Calculations on a 2D form of GeSb₂Se₂Te₂ (R3m) (1 layer thick) with DFT-LDA (remark: doubtful) yield a VBM depth below vacuum of 5.85 eV.
With rSCAN, we obtain for the (100) surface of Cd2Hg2ZnS5 (Imm2) (4.1 Å film) a VBM depth below vacuum of 5.92 eV.
With HSE06@PBE, we obtain for the (110) surface plane of zincblende aluminum phosphide (F4̄3m) (9.7 Å slab) a VBM depth below vacuum of 6.19 eV.
Calculations on the (010) surface plane of titanium orthosilicate (Cmmm) (12.7 Å slab) with DFT (PBE) yield a VBM depth below vacuum of 7.63 eV.
Calculations on a 2D form of HfSnN₂Cl₂ with HSE06 hybrid DFT yield a VBM depth below vacuum of 7.81 eV.
Calculations on the (001) surface plane of KSbS₂ (C2/c) (8.9 Å slab) with r2SCAN+rVV10 yield a VBM depth below vacuum of 4.85 eV.
With PBE+D4, we obtain for the (001) surface plane of beta-GaAlO₃ (C2/m) (11.2 Å slab) a VBM depth below vacuum of 7.13 eV.
Calculations on the (010) surface of Ga5AlAs6 (Cm) (18.3 Å film) with DFT (PBE) yield a VBM depth below vacuum of 4.98 eV.
With DFT (PBEsol), we obtain for a (112̄0)-oriented slab of indium nitride (around 7 angstroms thick, outermost indium swapped out for aluminum) a VBM depth below vacuum of 5.53 eV.
Calculations on the (112̄0) surface plane of In₂GaSb₃ (P3m1) (4.5 Å slab) with AM05 yield a VBM depth below vacuum of 4.69 eV.
With r2SCAN+D3(BJ)-ATM, we obtain for a sheet of Hf4PtS8Se2 (Cm) (2 layers) (remark: doubtful) a VBM depth below vacuum of 6.13 eV.
With HSE06@PBE, we obtain for the (010) surface plane of In₃GaP₂As₂ (Cm) (8.3 Å slab) a VBM depth below vacuum of 5.46 eV.